First-principles data

Within hybrid DFT (HSE06), Zn3(AsO4)2·4H2O in P-1 is found to have a theoretical bandgap energy of 5.17 eV. Within DFT (r2SCAN), triclinic Cr1 O40 S8 Ti7 in #1 is found to have a mean atomic volume of 13.0 Å3/atom. Within DFT (r2SCAN), tetragonal Ge3 Os2 in #116 is found to have a formation energy of -0.04 eV/atom. orthorhombic Ge1 Sb2 Sr5 in #62 was studied in r2SCAN+rVV10, where its elongation of the equilibrium crystal shape equals 1.05, its flatness of the crystal's equilibrium form equals 1.122, its area fraction of the dominant facet family in the Wulff shape equals 17 %, its area-weighted mean surface energy from the Wulff construction equals 0.70 J/m², its ΔEf (5 nm particle) equals -0.870 eV/atom and its particle sphericity from the Wulff construction equals 0.96. monoclinic F32 Lu1 Ni4 Y7 in #8 was studied in r2SCAN+U, where its mean atomic volume equals 12.9 Å3/atom. C in an interstitial position (C_i) in theta-CuAl2 was studied in DFT (r2SCAN) (remark: sensitive to the k-mesh), where its binding energy of a single interstitial C atom equals -1.19 eV. Within DFT (r2SCAN), rhombohedral C1 Mg1 N2 in #166 is found to have an electron effective mass for density of states calculations of 2.24 m0, a density of states effective mass of holes mdh of 3.24 m0, a minimum interband spacing to the next-higher band over near-edge electron states of 3.02 eV, a minimum directional electron effective mass of 0.77 m0, a m*e along the heaviest axis of 1.08 m0 and an energy separation between the CBM and the opposite-spin conduction band edge of 0.00 eV. Within r2SCAN+rVV10, BiSnO2Br in I4mm is found to have a net magnetization of 0.00 μB per atom.